Calculated properties

formula & symmetry & case & theory & result \\
\hline
orthorhombic In₂Al₅AsSb₆ & Imm2, #44 & - & HSE & lattice constant a 4.383 angstrom; b lattice parameter 4.398 angstrom; cell parameter along the c axis 43.47 angstrom \\
rhombohedral Nb-Fe-Co compound Nb₂Fe₃Co & R-3m, #166 & Ni_Co, 1 in 4 & r²SCAN & lattice constant a 4.876 angstrom; cell parameter along the c axis 11.88 angstrom; average nearest-neighbor distance at the 6-coordinate dopant site 2.448 angstrom; atomic volume change ΔΩ/Ω0 -0.292 % \\
Sr2Pt4Zn3Ga & C222 & Cu substituting for Pt (site 1 of 3), 1 in 12 & GGA-PBEsol & lattice constant a 5.999 angstrom; b lattice parameter 5.977 angstrom; cell parameter along the c axis 10.59 angstrom; average nearest-neighbor distance at the 4-coordinate dopant site 2.496 angstrom; atomic volume change ΔΩ/Ω0 -0.272 % \\
tetragonal YOCl & P4/nmm & F substituting for O, 1 in 8 & r²SCAN & lattice constant a 3.873 angstrom; cell parameter along the c axis 6.719 angstrom; average nearest-neighbor distance at the 4-coordinate dopant site 2.382 angstrom; atomic volume change ΔΩ/Ω0 -0.586 % \\
beta-TeO₃ & - & Ge_Te, 1 in 8 & r²SCAN & lattice constant a 4.935 angstrom; cell parameter along the c axis 13.08 angstrom; average nearest-neighbor distance at the 6-coordinate dopant site 1.873 angstrom; atomic volume change ΔΩ/Ω0 -0.358 % \\
monoclinic magnesium cadmium zinc sulfide (MgCdZnS₃) & Cm, #8 & - & r²SCAN & lattice constant a 13.23 angstrom; b lattice parameter 3.973 angstrom; cell parameter along the c axis 5.657 angstrom; angle between the a and c axes of the conventional cell 115.3 degrees \\
cubic calcium platinum silicide (CaPtSi) & P2₁3, #198 & Ga_Si, 1 in 16 & r²SCAN & lattice constant a 6.354 angstrom; average nearest-neighbor distance at the 3-coordinate dopant site 2.414 angstrom; atomic volume change ΔΩ/Ω0 0.460 % \\
Mo4As3P & Pm & Sb substituting for As (site 1 of 3), 1 in 12 & r²SCAN & lattice constant a 5.978 angstrom; b lattice parameter 3.365 angstrom; cell parameter along the c axis 6.387 angstrom; average nearest-neighbor distance at the 8-coordinate dopant site 2.756 angstrom; atomic volume change ΔΩ/Ω0 1.424 % \\
tetragonal BaZn₂AsSb & P4/nmm, #129 & - & r²SCAN & lattice constant a 4.905 angstrom; cell parameter along the c axis 10.16 angstrom; ρ 6.317 g/cm^3; average nearest-neighbor distance 2.836 angstrom; minimum distance between any two atoms 2.636 angstrom \\
rhombohedral Bi₆O₈S & R-3, #148 & - & GGA-PBEsol & lattice constant a 6.744 angstrom; cell parameter along the c axis 20.00 angstrom \\
Ca5Ir3O12 & P-62m & Hf substituting for Ca (7-fold site), 1 in 10 & r²SCAN & lattice constant a 9.294 angstrom; cell parameter along the c axis 3.214 angstrom; average nearest-neighbor distance at the 7-coordinate dopant site 2.176 angstrom; atomic volume change ΔΩ/Ω0 -1.332 % \\
triclinic NaPSe₃ & P-1, #2 & - & r²SCAN & lattice constant a 6.855 angstrom; b lattice parameter 7.075 angstrom; cell parameter along the c axis 7.120 angstrom; ρ 3.610 g/cm^3; average nearest-neighbor distance 2.341 angstrom; minimum distance between any two atoms 2.136 angstrom \\
hexagonal Au-Cu compound AuCu₃ & P6₃/mmc, #194 & Ni_Cu, 1 in 18 & r²SCAN & lattice constant a 5.276 angstrom; cell parameter along the c axis 4.300 angstrom; average nearest-neighbor distance at the 12-coordinate dopant site 2.621 angstrom; atomic volume change ΔΩ/Ω0 -0.437 % \\
Sr2Au4SnGe3 & P-4m2 & - & r²SCAN & lattice constant a 4.530 angstrom; cell parameter along the c axis 10.91 angstrom; ρ 9.643 g/cm^3; average nearest-neighbor distance 2.774 angstrom; mean interatomic distance between gold and its 4 nearest neighbouring atoms 2.670 angstrom \\
orthorhombic strontium zinc oxide (Sr₂ZnO₃) & Immm, #71 & S_O (next to 1 Zn), 1 in 15 & HSE & lattice constant a 3.523 angstrom; b lattice parameter 4.062 angstrom; cell parameter along the c axis 13.10 angstrom; mean shortest interatomic distance from the doping site 2.239 angstrom; atomic volume change ΔΩ/Ω0 4.553 % \\
beta-WSi₂ & - & Na_Si, 1 in 18 & r²SCAN & lattice constant a 4.646 angstrom; cell parameter along the c axis 6.547 angstrom; average nearest-neighbor distance at the 10-coordinate dopant site 2.687 angstrom; atomic volume change ΔΩ/Ω0 1.875 % \\
γ-TiAl & P4/mmm, #123 & Hf_Ti, 1 in 16 & r²SCAN & lattice constant a 2.826 angstrom; cell parameter along the c axis 4.062 angstrom; average nearest-neighbor distance at the 12-coordinate dopant site 2.876 angstrom; atomic volume change ΔΩ/Ω0 1.055 % \\
Hf2CrSi2 & P4/mbm & W substituting for Cr, 1 in 6 & r²SCAN & lattice constant a 6.498 angstrom; cell parameter along the c axis 3.795 angstrom; average nearest-neighbor distance at the 4-coordinate dopant site 2.584 angstrom; atomic volume change ΔΩ/Ω0 0.758 % \\
tetragonal Co-Cu compound Co₃Cu & P4/mmm, #123 & - & GGA-PBEsol & lattice constant a 2.466 angstrom; cell parameter along the c axis 7.018 angstrom \\
In5GaNAs5 & P1 & Al substituting for In (site 5 of 5), 1 in 10 & r²SCAN & lattice constant a 4.095 angstrom; b lattice parameter 7.139 angstrom; cell parameter along the c axis 10.88 angstrom; average nearest-neighbor distance at the 4-coordinate dopant site 2.442 angstrom; atomic volume change ΔΩ/Ω0 -1.950 % \\
tetragonal Ta-Mo compound TaMo₈ & I4/mmm, #139 & - & r²SCAN & lattice constant a 9.495 angstrom; cell parameter along the c axis 3.168 angstrom; ρ 11.03 g/cm^3; average nearest-neighbor distance 2.717 angstrom; minimum distance between any two atoms 2.691 angstrom \\
InGa2Al4N7 & R3m & - & r²SCAN & lattice constant a 3.173 angstrom; cell parameter along the c axis 54.84 angstrom \\
tetragonal Ta-Mn-Ir compound TaMnIr₂ & P4/mmm, #123 & - & r²SCAN & lattice constant a 4.054 angstrom; cell parameter along the c axis 3.629 angstrom \\
orthorhombic SiGe & Pnnm, #58 & Sb_Ge, 1 in 16 & r²SCAN & lattice constant a 5.566 angstrom; b lattice parameter 7.882 angstrom; cell parameter along the c axis 3.937 angstrom; average nearest-neighbor distance at the 4-coordinate dopant site 2.596 angstrom; atomic volume change ΔΩ/Ω0 1.305 % \\